First-principles data

| Formula | Space group | System | Functional | Work function [eV] |
|---|---|---|---|---|
| BaGa<sub>4</sub> | #139 | (112) surface plane, outermost layer Ga, subsurface BaGa<sub>2</sub> | r2SCAN | 3.50 |
| HoPd2Ge2 | I4/mmm | (101) surface, ending in Pd over Ge | r2SCAN | 4.81 |
| SrPd3Al2 | P6/mmm | (10-10) surface, ending in SrPd over Al | r2SCAN | 3.25 |
| RuNb<sub>3</sub>S<sub>6</sub> | #182 | (0001) surface plane, outermost layer 3 S, subsurface 3 Nb | r2SCAN | 6.23 |
| Pt<sub>8</sub>Al<sub>21</sub> | #88 | (110) surface plane, outermost layer Al, subsurface Al, Al and PtAl | r2SCAN | 4.44 |
| Hf<sub>3</sub>Cu<sub>4</sub>Si<sub>2</sub> | #189 | (11-21) surface plane, outermost layer 2 Cu, subsurface Hf | r2SCAN | 4.23 |
| NdFe4Sb12 skutterudite(111) surface | - | terminated by NdSb3 (out of NdSb6), with 3 Sb, 3 Fe (out of 4 Fe) and 3 Sb beneath | r2SCAN | 4.37 |
| Ru<sub>3</sub>Si | #123 | (001) surface plane, outermost layer a half-occupied layer of Si, subsurface Ru | r2SCAN | 4.66 |
| Y<sub>6</sub>P<sub>2</sub>Se<sub>3</sub>S | #12 | (001) surface plane, outermost layer a half-occupied layer of S, subsurface Y | r2SCAN | 3.36 |
| LuPd<sub>2</sub>Si<sub>2</sub> | #139 | (001) surface plane, outermost layer Lu, subsurface Si | r2SCAN | 3.06 |
| ErPtIn | #189 | (11-21) surface plane, outermost layer PtIn, subsurface Er | r2SCAN | 4.13 |
| ErPdSn | #189 | (11-21) surface plane, outermost layer 2 Pd, subsurface 2 Er | r2SCAN | 3.67 |
| BaCuN | #15 | (001) surface plane, outermost layer Ba, subsurface Ba and N | r2SCAN | 2.50 |
| Y<sub>2</sub>Mo<sub>2</sub>C<sub>3</sub> | #12 | (100) surface plane, outermost layer C, subsurface Y | r2SCAN | 4.94 |
| Cu<sub>2</sub>ZnGaTe<sub>4</sub> | #121 | (001) surface plane, outermost layer a half-occupied layer of Cu, subsurface 2 Te | r2SCAN+rVV10 | 5.32 |
| NaGe3P3 | Pmc21 | (011) surface, ending in Ge over Na | r2SCAN | 4.22 |
| La<sub>5</sub>Ru<sub>19</sub>P<sub>12</sub> | #189 | (11-20) surface plane, outermost layer 2 P, subsurface 2 Ru | r2SCAN | 4.92 |
| YFe<sub>4</sub>Ge<sub>2</sub> | #136 | (001) surface plane, outermost layer YFe<sub>4</sub>Ge<sub>2</sub>, subsurface YFe<sub>4</sub>Ge<sub>2</sub> | r2SCAN | 3.86 |
| Heusler Ru<sub>2</sub>NbAl | - | (111) surface plane, outermost layer a half-occupied layer of Nb, subsurface Ru | r2SCAN | 3.42 |
| AgGe<sub>2</sub>As<sub>3</sub> | #9 | (110) surface plane, outermost layer Ag, subsurface As | r2SCAN | 4.13 |
| Ba3LaPt2O9 | C2/c | (001) surface, ending in O over BaO | r2SCAN | 4.76 |
| VW2Al | Ama2 | (111) surface, ending in half a plane of Al over 2 W | r2SCAN | 4.59 |
| NbPd6Au | P4/mmm | (101) surface, ending in half a plane of PdAu over 2 Pd | r2SCAN | 4.81 |
| Y<sub>2</sub>Mg<sub>17</sub> | #166 | (0001) surface plane, outermost layer Y<sub>2</sub>Mg<sub>6</sub>, subsurface Mg | r2SCAN | 3.89 |
| Ba<sub>3</sub>Sc<sub>2</sub>Cr<sub>2</sub>As<sub>2</sub>O<sub>5</sub> | #139 | (001) surface plane, outermost layer Ba, subsurface 2 O | r2SCAN | 2.57 |
| Cu6MgO8 | Fm-3m | (331) surface, ending in 2 O over Cu3MgO2 | r2SCAN | 5.98 |
| Ni2RhTe6 | P-31m | (10-12) surface, ending in half a plane of Te over half a plane of Te, Ni, half a plane of Te and Rh | r2SCAN+rVV10 | 4.83 |
| TaNbGaC | #186 | (10-11) surface plane, outermost layer Nb, subsurface C | r2SCAN | 3.54 |
| Heusler Pd<sub>2</sub>MnGe | - | (100) surface plane, outermost layer 2 Pd, subsurface MnGe | r2SCAN | 4.70 |
| Hf<sub>3</sub>TiN<sub>2</sub> | #38 | (011) surface plane, outermost layer Ti, subsurface N | r2SCAN | 3.20 |
| L12 MnPt<sub>3</sub> | #221 | (100) surface plane, outermost layer 2 Pt, subsurface MnPt | r2SCAN | 5.40 |
| Nb<sub>3</sub>S<sub>5</sub> | #1 | (1-13) surface plane, outermost layer 2 S (out of 5 S), subsurface NbS<sub>5</sub> | r2SCAN | 4.11 |